Computed values

LiBi<sub>4</sub>Ta<sub>3</sub>O<sub>14</sub> (C2/c, #15) by GGA-PBEsol -> transverse speed of sound in a polycrystal 2.789 km/s, elastic Debye temperature 388.8 K